{"compound": "MgHg2BeTe4", "space_group": "P-4m2", "method": "PET-OMat-S (machine-learned potential)", "elastic stiffness c44 [GPa]": 21.31, "ν (Hill average)": 0.315, "longitudinal sound velocity v_l (polycrystalline) [km s⁻¹]": 3.151, "transverse wave speed c_T in a polycrystalline solid [km s⁻¹]": 1.639, "θ_D from elastic constants [K]": 171.5}
{"compound": "α-LaC2", "method": "PBEsol+SOC", "mean density of states in a window of roughly ±0.2 eV centred on E_F [states/eV per atom]": 0.327}